Simulation summary

Q: What does PBEsol on HSE06 geometries give for Mg on Ge's site in diamond-cubic Ge (Fd-3m) (at the measured lattice, charge -1, spin 1/2, about Cs symmetry, nucleus: Ge with 4 Ge at 2.42 to 2.46 Å, 2.42 Å from the atom with the most spin, mean of 2 alike) (remark: not fully relaxed; probably depends on the cell's size; sensitive to the k-mesh; the isotropic part lacks core polarization)?
A: The ⁷³Ge Fermi contact hyperfine interaction is 0.28 MHz and the anisotropic ⁷³Ge hyperfine coupling constant b (A∥ = a + 2b) is -1.23 MHz.